Simulation summary

GGA-PBEsol run on InAl3As2Bi2 (space group P3m1) finished: formation energy = -0.05 eV per atom
HSE06 hybrid DFT run on Gd2MnIr4As3 (space group P-4m2) finished: calculated band gap = 0.00 eV
r2SCAN meta-GGA run on LaLuMn2Al6 (space group Fm-3m) finished: density of states within about 0.2 eV of the Fermi level = 0.312 states/eV per atom, shear modulus (Hill average) = 50.43 GPa, Young's modulus (Hill average) = 128.1 GPa, elastic constant C11 = 250.1 GPa, elastic constant C12 = 14.24 GPa, elastic constant C44 = 26.16 GPa
PET-OMat-S (machine-learned potential) run on Ir7Sn (space group Fm-3m) (remark: without LO-TO splitting) finished: highest zone-center phonon frequency = 213 cm⁻¹